crystal, symmetry, method, lattice constant a [Å], lattice constant b [Å], lattice constant c [Å], density [g/cm³], mean distance to the nearest neighbour [Å], mean distance from Au to its 12 nearest neighbours [Å]
monoclinic Cu₅Au, "P2/m, #10", r2SCAN, 3.687, 3.692, 5.807, 11.38, 2.543, 2.636